Simulation summary

Q: What does GGA-PBE give for Sn₄SiCGe₄ (Imm2, #44) (remark: doubtful: it includes the strain energy of another functional's geometry)?
A: The mixing energy relative to Si₅CGe₄ and Sn₅CGe₄ in the Imm2 structure is 77.05 meV per atom.